compound; case; functional; remark; equilibrium length of the newly formed Si-O bond in the optimized product structure [Å]; equilibrium length of the newly formed O-H bond in the optimized product structure [Å]
amorphous SiO2 (4.1 OH/nm²); etch step (*O)3Si(OH) + H2O(g) + H2O(g) → (*O)2Si(OH)2 + *OH + H2O(g) (H2O breaking the Si-O back bond, with a second H2O as the proton's relay), initial d(Si–O) = 1.59, 1.61, 1.64, 1.65 Å at one Si site, 1.45 nm² supercell; r2SCAN+rVV10; "one patch of a glass that a learned potential made; one site of one small amorphous model; the surface is metastable, as it has a lower form"; 1.63; 0.97